ωB97M-V//r2SCAN+rVV10 run on amorphous Ta2O5 with 4.7 OH per nm², reaction Ru(chd)(CO)3 → Ru(chd)(CO)2* + CO (Ru(chd)(CO)3 = tricarbonyl(1,3-cyclohexadiene)ruthenium), 1.27 nm² cell (remark: r2SCAN+rVV10 missed its lab check on barriers; a lower path may exist; one patch of a glass that a learned potential made; the slab has a lower form) finished: Ea from the adsorbed state = 1.62 eV, transition-state energy relative to the separated reactants = 0.47 eV
r2SCAN+rVV10 run on (111) surface of silicon with one H atop every top-layer Si atom, etch step (*Si)SiCl3 + HF(g) + H2O(g) → *SiH + H2O(g) + SiCl3F(g) (HF breaking the last Si-Si back bond, with H2O as the proton's relay), 1.15 nm² cell (remark: this method missed its lab check on barriers; a higher saddle may lie on the way; the saddle covers only a later part of the step) finished: intrinsic activation energy (relative to the adsorbed reactant) = 1.85 eV, transition-state energy relative to the separated reactants = 1.06 eV
rev-vdW-DF2//r2SCAN+rVV10 run on otherwise clean (110)-oriented GaAs surface, reaction H* + H* → H2(g) (recombinative desorption) at two top atoms that surface each other across a trough (Ga-H and As-H), 1.35 nm² cell (remark: r2SCAN+rVV10 missed its lab check on barriers) finished: Ea = 0.54 eV, Ea,rev (from adsorbed products) = 0.92 eV
r2SCAN+rVV10 run on adsorbate-free Si(001)-(2×1), reaction GeCl2(g) → GeCl2* (addition to dangling bonds; the Ge atom bridges the two sites) at the two atoms of one dimer (bare Ge and bare Ge), 2.36 nm² cell (remark: this method missed its lab check on barriers; no saddle was found) finished: activation barrier from the start of the path = 0.00 eV